Crystal; Functional; Result
substitutional Se on Si site 1 of plane 1, with 4 Si nearest neighbors, in sample 3 of an amorphous Ni0.50Si0.50 contact to Si; PET-MAD (a learned potential, unrelaxed); energy change on segregation from the bulk -1.01 eV
Se_Si impurity at film site 2 in wide sample 4 of the Si/a-Ti0.50Si0.50 interface (local coordination 5 Ti + 2 Si); HSE06+SOC; "energy change on segregation from the bulk -1.68 eV; electron SBH shift 0.0035 eV"